First-principles data

Compound & Symmetry & System & Method & Remark & Result \\
\hline
monoclinic hafnium dioxide & - & La–F defect pair (LaHf–FO), charge +1, spin 1/2, on the O site with 3 Hf at a mean 2.08 Å, about C1 symmetry, nucleus: Hf with 7 O at 2.03 to 2.23 Å, 3.11 Å from the atom with the most spin & HSE06 & the isotropic part lacks core polarization & ¹⁷⁷Hf A-tensor eigenvalue of smallest magnitude -7.03 MHz; intermediate-magnitude principal value of the ¹⁷⁷Hf hyperfine tensor -7.17 MHz; largest-magnitude principal value of the ¹⁷⁷Hf hyperfine tensor -8.11 MHz \\
amorphous InGaZnO$_4$ cooled from the melt at 270 K/ps & - & O atom (of a hydroxyl; neighbours Zn at 2.05 Å (which has 4 O), In at 2.22 Å (5 O), In at 2.25 Å (6 O); H at 0.966 Å; 0.97 Å from the defect) at interstitial H (charge +1; as a hydroxyl; nearest metals Zn at 2.5 Å, In at 2.8 Å, In at 2.8 Å, Ga at 3.0 Å and In at 3.1 Å), 1 eV broadening, energy scale calibrated to ZnO's measured peak & r2SCAN with a full core hole & such values missed their lab check; a learned potential made the glass & O K-edge onset energy (σ = 0.25 Mb) 533.66 eV; O K-edge XAS centroid (528–548 eV) 539.44 eV; energy position of peak 1 of 2 in the O K-edge X-ray absorption near-edge structure 535.1 eV; energy position of oxygen K-edge XANES peak 2 of 2 540.6 eV \\
tungsten hemicarbide (W$_2$C) & P$\bar{3}$1m & K diffusion by exchange with a vacancy, on W's site, paired with a vacancy of W & optB86b-vdW on r2SCAN geometries & the same calculation in r2SCAN missed its lab check & Q at fixed vacancy concentration 2.67 eV \\
near-interface O vacancy in SiO$_2$/4H-SiC(1$\bar{1}$00) & - & 2.0 Å into the amorphous SiO2 from interface 1, at a site bonded to 2 Si & HSE06 & one site in one model; a nearby site is lower; a lower state of another sort isn't counted; the carrier is trapped on other atoms nearby; this method missed its lab check & effective electron correlation energy, U_eff, of the defect in charge state 0 4.21 eV; effective electron correlation energy, U_eff, of the defect in charge state -1 0.76 eV \\
chlorine-passivated Si(100)-2×1 surface with one chlorine atom on each dimer atom & - & etch step ClF(g) → Cl (on the site's neighbour Si and a further Si) + F (on the site's own Si), with the surface's Si-Si parted, and Si-Cl formed (the first reaction of ClF near the Si-Si dimer bond of (*Si)2(*SiCl)SiCl), 1.18 nm² cell & HSE06-D3(BJ)//r2SCAN+rVV10 & a state is metallic, and so sensitive to the k-mesh; its electronic state is in doubt; its k-points omit Γ, so the gap may be too wide & calculated gap between the highest occupied and lowest unoccupied levels of the thin slab at the TS, including surface states 0.04 eV \\
lone Sn ad-atom on Re(0001) & - & - & transition-state theory on PBEsol with r2SCAN+rVV10's prefactor & the same calculation in r2SCAN+rVV10 missed its lab check on barriers & surface-diffusion hop rate per path, lowest-barrier direction, 25 °C 1.4e+10 s⁻¹; surface-diffusion hop rate per path, lowest-barrier direction, 100 °C 3.5e+10 s⁻¹ \\
Ca-segregated Cu(111)/Ru(0001) coincidence interface & - & substituting on the most open Cu site, one solute atom per 0.72 nm², matched at 13:12 surface cells, rotated by 16.1°, Ru strained by -2.7% and -2.7% & r2SCAN & not checked against measurements; an idealized interface, with no sites tried inside the Ru & impurity segregation energy with respect to the substitutional position in bulk Cu (negative = attractive) -0.54 eV \\
diamond-cubic germanium & Fd$\bar{3}$m & Nb on a lattice site (NbGe), charge +1, Nb relaxed off the site, like an interstitial beside a vacancy, no free-carrier scattering & PBEsol (partly with r2SCAN force constants) + T-matrix and Boltzmann transport & the same calculation in r2SCAN missed its lab check on dopants that give free carriers; rough, as its electronic state depends on the k-points; the host's gap nearly or wholly closes in this functional; rough, as an atom is too loosely held to be harmonic; the force constants are rough; sensitive to a small gap between the defect's levels & κ$_{lat}$(300 K) at a defect concentration of 1×10¹⁷ cm⁻³ 49.6 W/m·K; 300 K lattice thermal conductivity at a defect density of 1E18 cm-3 47.4 W/m·K; κ$_{ph}$ (T = 300 K, n$_{def}$ = 1 × 10¹⁹ cm⁻³) 37.3 W/m·K; κ$_{latt}$(300 K) at a defect concentration of 1×10²⁰ cm⁻³ 18.0 W/m·K \\
amorphous InGaZnO_x (In/Ga/Zn molar ratio 1/1/4) & - & O atom (bonded to 1 Ga and 3 Zn; to 1 Ga and 2 Zn without the defect; 2.69 Å from the defect) at interstitial H (charge -1; as H on metal; nearest metals Zn at 1.9 Å, In at 1.9 Å, Zn at 2.2 Å, Zn at 2.5 Å and Zn at 3.2 Å) & HSE06 on r2SCAN geometries & such values missed their lab check; a learned potential made the glass; usually not the lowest form at this charge; includes a lasting rearrangement of the glass & ¹⁷O quadrupolar coupling constant C_Q 3.87 MHz \\
AlSb (F-43m) with a substitutional germanium concentration of 1.1×10²¹ cm⁻³ (6.25% of the aluminum sublattice) & - & periodic array of neutral dopants, at the undoped r2SCAN+rVV10 lattice, no spin-orbit coupling & HSE06 on r2SCAN geometries & not checked against measurements & calculated E$_g$ (undoped host) 1.738 eV \\
first transition structure for hydrolytic scission of the Si-O bond of SiF$_3$-OSi(OH)$_3$, a molecular model of SiO$_2$, in water & - & 6 further explicit waters, in pure water, associative path; at this point: Si-O forms & ωB97M-V/SMD//B3LYP-D4 & - & Wiberg bond order between the central Si and the leaving O 0.76; net atomic charge of the silicon centre from intrinsic atomic orbitals 2.08 e; leaving-oxygen IAO charge -1.02 e; WBI of the forming Si–O bond 0.22 \\
alpha-quartz germanium oxide & P3$_1$21 & Hf–F defect pair (HfGe–FO), charge 0, spin 1/2, about C1 symmetry, nucleus: O with 2 Ge at 1.74 to 1.77 Å, 1.77 Å from the atom with the most spin, the lower in isotropic coupling's size of 2 such & HSE06 & this charge is never the stable one & ¹⁷O principal hyperfine coupling constant (smallest in magnitude) -50.9 MHz; principal component of A(¹⁷O) with the second-largest magnitude -51.5 MHz; ¹⁷O A-tensor eigenvalue of largest magnitude -83.2 MHz; core spin-polarisation contribution to A$_{iso}$(¹⁷O) 7.36 MHz \\
Zn$_2$SnO$_4$ (P$_{4122}$) with Ti at 1.5×10²¹ cm⁻³ on 6.25% of Zn sites & - & periodic array of neutral dopants, site beside 6 O, at the undoped r2SCAN lattice, site symmetry 2, no spin-orbit coupling & HSE06 on r2SCAN geometries & this method missed its lab check & calculated band gap change of the undoped host at the same electron concentration in a jellium background -0.165 eV; blue shift of the absorption edge of the undoped host at the same electron concentration in jellium 1.274 eV; optical effective mass m*$_{opt}$ of the dopant-free host with as many extra electrons and a uniform neutralizing background 0.440 mₑ; bare free-carrier plasmon energy of the impurity-free host with the same number of added electrons in jellium 2.20 eV \\
regular Hf–O bond near the m-HfO$_2$(001)/a-SiO$_2$ interface & - & 0.1 Å into the monoclinic HfO2 from interface 2, total charge 0, reaction: among the atoms of Hf-O + H2, a step that breaks Si-O and H-H and forms Si-H, Si-O and O-H & HSE06 & one path at one site in one model; not checked against measurements & energy change from the isolated neutral site and gaseous H$_2$ to the initial state 0.05 eV; E$_{FS}$ − E(site⁰) − E(H$_2$, gas) 1.33 eV \\
reactant-side complex (gas-phase insertion, RuCl2(CO)3 + SiCl2 → Ru(SiCl3)Cl(CO)3) & - & singlet state & r2SCAN-D4//ωB97X-D3(BJ) & not checked against measurements & relative enthalpy at 298 K (vs. separated reactants) -126.5 kJ/mol \\
hydroxylated α-Al$_2$O$_3$(0001), with 15.3 bridging OH per nm² & - & reaction O-H* + TiI4 → O-TiI3* + HI (first ligand exchange), 1.37 nm² cell & RPBE//r2SCAN+rVV10 & r2SCAN+rVV10 missed its lab check on barriers; a higher saddle may lie on the way & E$_a$ (largest rise from a local minimum to a saddle point) 1.15 eV; ΔE$_{TS}$ (vs. separated reactants) 1.48 eV; reverse activation energy (largest rise from a minimum to a saddle point) 1.02 eV; effective activation barrier E$_{eff}$ (maximum height of any state above any preceding state, desorption included) 1.48 eV \\